DFT results

At the DFT-PBEsol level, the (001) surface of HfTa2Si6 [C222] (19.9 Å film) shows an E_surf of 2.62 J m-2.
According to DFT-PBE, the LuNaSSe(110) surface [I41md, #109] (11.9 Å film) has an E_surf of 0.60 J m-2.
At the DFT-PBEsol level, the ordered W0.5Mo0.5Si2(100) surface [C2/m, #12] (12.1 Å film) shows an E_surf of 2.61 J m-2.
At the DFT-PBEsol level, the Pd6GeSi2(10-10) surface [P-62m, #189] (22.7 Å film) shows an E_surf of 1.69 J m-2.
According to DFT-PBE, the disilicon carbide(100) surface [Imm2, #44] (9.7 Å film) has an E_surf of 1.47 J m-2.
According to PET-MAD-S 1.6 (machine-learned potential), the TaNb2CN2(001) surface [Immm, #71] (14.2 Å film) has an E_surf of 1.83 J m-2.
According to DFT-PBE, the GaHg(001) surface [P213, #198] (8.6 Å film) has an E_surf of 0.09 J m-2.
At the DFT-PBE level, the TiNbCN(11-20) surface [R3m, #160] (9.3 Å film) shows an E_surf of 2.74 J m-2.
According to DFT (LDA), the Sc5AlN6(100) surface [C2/m, #12] (20.1 Å film) (remark: doubtful: it includes the strain energy of another functional's geometry) has an E_surf of 1.44 J m-2.
At the PET-MAD-S 1.6 (machine-learned potential) level, the (001) surface of theta-Al2O3 [C2/m] (10.9 Å film) shows an E_surf of 1.71 J m-2. Experimentally, Al2O3 (phase not stated) has a mean surface energy of 0.905 J/m² (face).
According to DFT-PBEsol, the (11-20) surface of CuPt-ordered GaAlAs2 [R3m] (10.2 Å film) (remark: doubtful: it includes the strain energy of another functional's geometry) has an E_surf of 0.75 J m-2.
At the DFT-r2SCAN level, the AuGaAl(110) surface [P4mm, #99] (12.9 Å film) (remark: doubtful: it includes the strain energy of another functional's geometry) shows an E_surf of 0.73 J m-2.
According to DFT (LDA), the lanthanum aluminum germanide(110) surface [I41md, #109] (4.6 Å film) (remark: doubtful: it includes the strain energy of another functional's geometry) has an E_surf of 1.16 J m-2.
According to DFT-PBE, the rhodium(001) surface [Fm-3m, #225] (9.6 Å film) has an E_surf of 2.37 J m-2.
At the WC level, the NaCl-type tin selenide(110) surface (6.3 Å film) (remark: doubtful: it includes the strain energy of another functional's geometry) shows an E_surf of 0.56 J m-2.
At the DFT-PBEsol level, the ordered Mg0.5Cd0.5Te(110) surface [I-42d, #122] (11.4 Å film) shows an E_surf of 0.32 J m-2.
According to DFT-PBEsol, the aluminum antimonide(100) surface [Cmcm, #63] (5.5 Å film) has an E_surf of 0.41 J m-2.
At the DFT-r2SCAN level, the (100) surface of LaFeSi [P4/nmm] (4.0 Å film) (remark: doubtful) shows an E_surf of 1.41 J m-2.
At the PET-OMAD-S (machine-learned potential) level, the Al3Sn(100) surface [I4/mmm, #139] (6.4 Å film) shows an E_surf of 0.71 J m-2.
At the RPBE level, the tetragonal hafnium oxide(100) surface (10.7 Å film) (remark: doubtful: it includes the strain energy of another functional's geometry) shows an E_surf of 0.73 J m-2.
At the DFT-PBEsol level, the lanthanum monoxide(110) surface [Fm-3m, #225] (7.2 Å film) shows an E_surf of 1.48 J m-2.
According to DFT-PBE, the Nb2VSn(010) surface [Ama2, #40] (11.0 Å film) has an E_surf of 1.98 J m-2.
At the SevenNet-l3i5 (machine-learned potential) level, the WCrSi4(100) surface [C2/m, #12] (11.5 Å film) shows an E_surf of 1.50 J m-2.
At the DFT-PBE level, the w-boron nitride(10-10) surface [P63mc, #186] (8.8 Å film) (remark: doubtful: it includes the strain energy of another functional's geometry) shows an E_surf of 1.96 J m-2.